First-principles data

* FePdNi2 [Pmm2]: DFT-LDA density of states within about 0.4 eV of the Fermi energy 0.952 states/eV per atom, spin polarization near E$_F$ -60.48 %, largest atomic spin magnetic moment 2.993 Bohr magnetons
* AgCu2In [P4/mmm]: DFT (PBE) a-axis length 4.152 Å, lattice parameter c 3.693 Å, density 9.121 g/cc, mean nearest-neighbor separation 2.779 Å, mean nearest-neighbour (NN) distance of copper for a coordination number of 12 2.831 Å
* ordered SrZr$_{0.5}$Ti$_{0.5}$O$_3$ [P4/mmm, No. 123], 2/2 SL: DFT (PBEsol) m$_e$* 0.64 m₀
* ordered Ba$_{0.5}$Sr$_{0.5}$PtP [P$\bar{3}$m1, No. 164]: DFT (PBEsol) E$_{form}$ -1.07 eV atom⁻¹
* ordered Ba$_{0.5}$Sr$_{0.5}$Hf$_{0.5}$Zr$_{0.5}$O$_3$ [P4mm, No. 99], 1/1 SL: HSE06@PBE theoretical energy band gap 5.27 eV
* Al2LaSbO6 [P4/mmm], 1 + 1 superlattice: PBEsol+D3(BJ) bulk modulus B$_0$ 216 GPa
* lanthanum palladium germanide LaPd$_2$Ge$_2$ [I4/mmm, No. 139]: r2SCAN meta-GGA E$_{form}$ -0.89 eV atom⁻¹
* TaSnSe$_2$S$_2$ [Pm, No. 6], 1/1 SL: DFT (PBE) density of states within about 0.4 eV of the Fermi energy 0.319 states/eV per atom
* ordered Al$_{0.5}$In$_{0.5}$B$_2$P$_2$As [P$\bar{4}$m2, No. 115], 2/2 SL: PW91 (remark: doubtful: it includes the strain energy of another functional's geometry) E$_{form}$ -0.07 eV atom⁻¹
* ordered GaSb$_{0.5}$As$_{0.5}$ [Pmn2$_1$, No. 31], 4/4 SL: PET-OMAD-S (machine-learned potential) cell volume per atom 25.5 A^3/atom
* Co-Ag-Ir compound Co$_6$AgIr [P$\bar{6}$m2, No. 187], 1/1 SL: PET-OMat-S (machine-learned potential) E$_{form}$ 0.16 eV atom⁻¹
* ferroelectric LiNbO3 [R3c]: DFT (PBEsol) density 4.684 g/cc, mean nearest-neighbor separation 1.915 Å, a-axis length 5.127 Å, mean nearest-neighbour (NN) distance of niobium for a coordination number of 6 1.997 Å; vs experiment: density 4.64 g/cm³ (trigonal, X-ray density), a = 5.15 Å (trigonal, 298 K)
* VS2, sheet: DFT (PBEsol) total magnetic moment per atom 0.22 Bohr magnetons per atom
* indium aluminum oxide InAlO$_3$ [Cm, No. 8]: SevenNet-0 (machine-learned potential) cell volume per atom 11.8 A^3/atom
* GeC [P$\bar{6}$m2, No. 187]: rev-vdW-DF2 (remark: doubtful) hole effective mass (harmonic mean over directions) 0.521 m₀
* SnSb2Te4, sheet, two layers, turned 180°, Te over Sb: HSE06@PBE (remark: doubtful) CBM depth below vacuum 4.14 eV